Calculated properties

Within rev-vdW-DF2, a bilayer of GaSe-type Ga2SSe (Se-Ga-Ga-S from the bottom) on GaS in AbbA CaaC stacking (stacking written from the bottom layer up, anion sites capitalized, lattice mismatch fully accommodated by strain) (remark: not checked against measurements; sensitive to the choice of valence shells) is found to have an energy relative to AbbA BccB stacking of -3.16 meV per unit cell and an interlayer spacing between the facing atomic planes of 3.181 Å.

a bilayer of GaSe-type In2SeTe (Te-In-In-Se from the bottom) on GaSe-type In2SeTe (Se-In-In-Te from the bottom) midway between AbbA BccB and AbbA CaaC stacking (stacking order: bottom → top, anions: uppercase) was studied in LDA (remark: not checked against measurements), where its energy relative to AbbA BccB stacking equals 25.04 meV per unit cell and its interlayer spacing between the facing atomic planes equals 3.313 Å.

a bilayer of GaSe-type Ga2SSe (S-Ga-Ga-Se from the bottom) on GaSe in AbbA CaaC stacking (stacking written from the bottom layer up, anion sites capitalized, lattice mismatch fully accommodated by strain) was studied in r²SCAN+rVV10 (remark: not checked against measurements), where its energy relative to AbbA BccB stacking equals 1.57 meV per unit cell, its interlayer spacing between the facing atomic planes equals 3.242 Å, its electrostatic potential step (vacuum above minus below) equals 214.5 mV, its interlayer shear mode of rigid layers equals 13.8 cm-1, its interlayer breathing mode of rigid layers equals 25.9 cm-1 and its electron transfer from the lower layer to the upper equals -0.11 ×10¹² cm⁻².

Within HSE06-D3(BJ) on r²SCAN+rVV10 geometries, the AbbA AbbA stacking of a parallel GaSe bilayer (strain: -4% biaxial, stacking order: bottom → top, anions: uppercase) (remark: not checked against measurements; sensitive to the layer spacing, which this method didn't relax) is found to have an energy relative to AbbA BccB stacking of 92.82 meV per unit cell.